WS2(1L)/Al2Se3(1L) stack (polar Al2Se3, α-In2Se3 prototype), commensurate 2×2/√3×√3 heterobilayer, twist angle 30°, strain applied to the polar layer, whose dipole points at WS2 on its 4-fold coordinated face / HSE06 on r²SCAN+rVV10 geometries (remark: not checked against measurements) / valence band maximum relative to the vacuum above (at 0.29 of the way from Γ to K in the supercell's folded zone): -4.922 eV / contribution of layer 1 from the bottom to the valence band maximum: 100 % / contribution of layer 2 from the bottom to the valence band maximum: 0.00 % / conduction band minimum relative to the vacuum above (at K in the supercell's folded zone): -3.797 eV / wavefunction weight on layer 1 from the bottom at the conduction band edge Ec: 0.00 % / wavefunction weight on layer 2 from the bottom at the conduction band edge Ec: 100 %
polar o-phase (Pca21) Hf0.5Zr0.5O2 (101) film with 8 layers of metal ions and vacuum on both sides, c as the polar axis, Hf layers alternating with Zr layers, 37 Å² surface cell with 1 H⁺ bound to the negative side and 1 NH2⁻ to the positive side / r²SCAN+rVV10 (remark: not checked against measurements) / (d_7,8 − d_bulk)/d_bulk for cation planes numbered from the +P face: -10.3 %
free pair of neutral fluorine and iodine atoms, lowest-energy state found, with respect to the isolated atoms / scalar-relativistic ωB97M-V (remark: not checked against measurements) / interatomic potential at 0.2 Å: 8662.7 eV / interatomic potential at 0.25 Å: 5335.4 eV / interatomic potential at 0.3 Å: 3525.0 eV / interatomic potential at 0.35 Å: 2457.0 eV / interatomic potential at 0.4 Å: 1760.3 eV / interatomic potential at 0.45 Å: 1274.8 eV
CoSi2(111) surface reaction H2O* → OH* + H* (Si-terminated slab, 16.1 at./nm² of preadsorbed Si), A = 1.12 nm² / r²SCAN+rVV10//rev-vdW-DF2 (remark: not checked against measurements) / ΔE of reaction with adsorbates at infinite separation: -1.55 eV
polar orthorhombic (Pca21) Hf0.5Zr0.5O2 with Gd on 6.25% of the cation sites and compensating vacancies on 1.56% of the O sites, stress-free, one quasi-random Hf15Zr15Gd2O63 cell, lowest unconstrained path found for polarization reversal in 32 formula units / DFT-PBEsol (remark: not checked against measurements) / switching barrier Eb: 39.6 meV per formula unit
CH3C(CH)CH3* → CH3C(C)CH3* + H* on Al/Co-terminated CoAl(110) / harmonic transition-state theory on optB88-vdW//rev-vdW-DF2 (remark: the same calculation in rev-vdW-DF2 missed its lab check on barriers) / common logarithm of the rate constant of the back reaction in s⁻¹ per site, at 300 °C and unit coverages: 5.8
unmodified tungsten (110), ordered monolayer of the alcohol C12H26O (R-OH → RO* + ½ H2, R = dodecyl), packing density 3.54 molecules/nm², 1 per supercell / BEEF-vdW on rev-vdW-DF2 geometries (remark: this kind of calculation missed its lab check; such changes were mostly too negative) / work-function modification Δϕ due to the coating: -2.07 eV
Al2O3(0001) (α phase, clean surface), ordered monolayer of the thiol C2H6S (R-SH → RS* + H*, R = ethyl, H* on a surface anion), packing density 5.11 molecules/nm², 1 per supercell / rev-vdW-DF2 (remark: this kind of calculation missed its lab check) / d_SAM (top uncoated-surface atom to top adsorbate atom, excl. H): 4.9 angstrom
CH4 adsorbed on Ru(0001), with a full layer of H in fcc hollows, coverage 0.99 per nm², intact / r²SCAN+rVV10 / total Bader charge summed over the adsorbate atoms, net of nuclear charge: -0.01 e / change in work function on adsorption (ΔΦ): -0.04 eV
the reaction SiHCl* → SiH* + Cl* on Mo(321) / optB88-vdW//rev-vdW-DF2 (remark: not checked against measurements) / ΔE of reaction with adsorbates at infinite separation: -1.21 eV
amorphous oxide of In and Zn in the atomic ratio 1:2, Zn atom (bonded to 5 O at 1.98 to 2.20 Å), no defects, quench #2 / LAK on r²SCAN geometries (remark: such values missed their lab check; a learned potential made the glass; the sign means little, as η is near 1) / C_Q (e²qQ/h) of ⁶⁷Zn: 14.0 MHz
gaseous Mn(allyl)⁺, sextet, cation of: (allyl)manganese / ωB97M-V//ωB97X-D3(BJ) (remark: the quartet is spin-contaminated, so the true gap may differ much) / change in electronic energy from sextet to quartet: 0.39 eV
amorphous HfO2 with 6.7 OH/nm², reaction O-[C3H9Si]* + HfCp2Cl2 → O-Hf(C5H5)2Cl* + [C3H9Si]Cl (HfCp2Cl2 = dichlorobis(cyclopentadienyl)hafnium) at a full inhibitor layer of (dimethylamino)trimethylsilane (bound by SiMe3(NMe2) + H* → SiC3H9* + C2H7N; 2.5 per nm²), less one molecule per cell,, A = 1.19 nm², P = 10 Pa / transition-state theory on ωB97M-V//r²SCAN+rVV10 (remark: not checked against measurements; one patch of a glass that a learned potential made; with estimated vibrations) / base-10 logarithm of the unimolecular rate constant from the adsorbed state in s⁻¹ at 250 °C: -13.5
amorphous Si3N4 with 4.3 NH2 and 4.3 NH per nm², MoCl5 adsorbed on a full inhibitor layer of benzenethiol (bound by PhSH + NH2* → C6H5S* + NH3; 3.4 per nm²), 1.16 nm² cell / transition-state theory on optB88-vdW//r²SCAN+rVV10 (remark: not checked against measurements; one patch of a glass that a learned potential made; the slab has a lower form; with estimated vibrations) / log10 k_des (k_des in s⁻¹) for desorption of the intact molecule at 250 °C: 10.7 / log10 k_des (k_des in s⁻¹) for desorption of the intact molecule at 400 °C: 12.0 / log10 k_des (k_des in s⁻¹) for desorption of the intact molecule at 550 °C: 12.8
O_C substitution in the Ti3AlC(001)/amorphous HfO2/Ti3AlC(001) sandwich, 2.0 Å into the electrode, measured from interface 1, bonded to 6×Ti, 7.2×10¹³/cm² / DFT-r2SCAN (remark: one site in one model) / nearest-neighbour distance of the O atom (O–Ti): 2.06 angstrom / charge state of the O atom by Bader charge partitioning: -1.54 e
amorphous In-Ga-Zn oxide (In:Ga:Zn = 5:1:3), O atom (bonded to 3 In at 2.05 to 2.11 Å), defect-free, quenched sample 4 / r²SCAN with semicore states (remark: such values missed their lab check; a learned potential made the glass) / ¹⁷O QCC (C_Q): 5.94 MHz
MnP-type MoAs in Pnma, no. 62, at the r2SCAN equilibrium geometry, lattice constants ordered b < a < c / PBEsol + Boltzmann transport with a constant mean free path (remark: the same calculation in r2SCAN missed its lab check) / ordinary RH (B ∥ a, B → 0, 295 K): -3.10 ×10⁻¹⁰ m³/C / ordinary RH (B ∥ b, B → 0, 295 K): -5.92 ×10⁻¹⁰ m³/C / low-field ordinary Hall coefficient RH at 295 K for B ∥ c: 3.39 ×10⁻¹⁰ m³/C / orientationally averaged weak-field ordinary Hall coefficient at 295 K: -1.88 ×10⁻¹⁰ m³/C
gaseous TaF4(NHtBu)⁻, doublet, anion of: (tert-butylamido)tetrafluorotantalum / ωB97X-D3(BJ) / shortest Ta–F bond length (central atom to ligand): 1.927 angstrom / longest Ta–F distance from the central atom to a ligand: 2.007 angstrom / Ta-N internuclear distance: 1.987 angstrom / smallest angle subtended at tantalum by two bonded fluorine atoms: 87 deg / largest ∠F–Ta–F: 175 deg / smallest angle subtended at tantalum by its fluorine and nitrogen neighbours: 83 deg
tetragonal (P42/nmc) Hf0.5Zr0.5O2 with Er on 6.25% of the cation sites and compensating vacancies on 1.56% of the O sites, clamped to the polar phase's (001) plane at -2% biaxial strain, in its own lowest orientation, one quasi-random Hf15Zr15Er2O63 cell / DFT-r2SCAN (remark: the same calculation in r2SCAN+rVV10 missed its lab check) / ⟨ε^S⟩, static relative permittivity: 40.3 / static permittivity normal to the film at fixed strain, with its fourfold axis in the film's plane: 51.7 / smallest principal component of the clamped static dielectric tensor: 20.4 / intermediate principal static dielectric constant at constant strain: 46.8 / largest principal static dielectric constant at fixed strain: 53.8
glassy Ga2O3, O atom (bonded to 3 Ga; 3.65 Å from the defect) at interstitial H (charge +1; as a hydroxyl; nearest metals Ga at 2.3 Å, Ga at 2.6 Å, Ga at 2.7 Å, Ga at 2.8 Å and Ga at 2.9 Å) / LAK on r²SCAN geometries (remark: such values missed their lab check; a learned potential made the glass; includes a lasting rearrangement of the glass) / ¹⁷O QCC (C_Q): 5.02 MHz
wurtzite GaN with Ca on 16.7% of the cation sites and Si on 16.7% of the cation sites, stress-free, one quasi-random Ga32Ca8Si8N48 cell, lowest unconstrained path found for polarization reversal in 48 formula units / HSE06 on r²SCAN+rVV10 geometries / computed energy band gap (at the transition state): 2.6 eV
Si dangling bond (back-bonded to two Ge and one O) near the HfO2/SiO2/Si0.75Ge0.25(001) interface with Si0.75Ge0.25 strained to Si, 0.4 Å into the Si0.75Ge0.25 from interface 4, the lower (001) face of Si0.75Ge0.25 against SiO2, total charge +1, reaction: Si-H + H in a bond of the channel → bare Si + H2 / DFT-HSE06 (remark: one path at one site in one model; this method missed its lab check) / ETS − EIS: 1.25 eV / barrier height for the reverse reaction: 0.83 eV / reaction energy (negative = exothermic): 0.42 eV
Si(001)-(2×1) with all other surface sites capped by H, reaction Ge2H6(g) → GeH3* + GeH3* (dissociative adsorption; GeH3 goes to the Si atom and GeH3 to the As atom) at the two atoms of one dimer (bare Si and bare As), surface supercell of 2.36 nm² / transition-state theory on HSE06-D3(BJ)//r²SCAN+rVV10 (remark: r2SCAN+rVV10 missed its lab check on barriers) / log10 r (r in s⁻¹ per free site), from the gas phase at 1 Torr and 400 °C: 1.3 / log10 r (r in s⁻¹ per free site), from the gas phase at 1 Torr and 600 °C: 1.5 / log10 r (r in s⁻¹ per free site), from the gas phase at 1 Torr and 800 °C: 1.7 / log10 r (r in s⁻¹ per free site), from the gas phase at 1 Torr and 1000 °C: 1.9 / log₁₀ of the first-order rate constant for reaction from the adsorbed state, in s⁻¹, at 400 °C: 7.7 / log₁₀ of the first-order rate constant for reaction from the adsorbed state, in s⁻¹, at 600 °C: 8.8
Sn-substituted perovskite SrTiO3 (4 Sn on Ti sites per 8 formula units), one quasi-random cell, stress-free, space group Cc / r²SCAN+rVV10 (remark: not checked against measurements) / maximum atomic displacement of O relative to its ideal position: 0.48 angstrom